Computed values

* GaAlN2 in #156: DFT-r2SCAN formation energy -1.13 eV per atom
* NaW2O6 in #63: r2SCAN+U formation energy -2.13 eV per atom
* Li5ON in #156: DFT-r2SCAN formation energy -1.01 eV per atom
* RbMnCl4 in #148: r2SCAN+U formation energy -1.62 eV per atom
* Ti7O6N3 in #174, ISPIN = 1: DFT-PBE formation energy -2.22 eV per atom
* Li2PtH4 in #139: DFT-r2SCAN formation energy -0.47 eV per atom
* CdFeF5 in #71: DFT-r2SCAN formation energy -2.52 eV per atom
* Cs2AgCuBr6 in #139: r2SCAN+rVV10 formation energy -1.11 eV per atom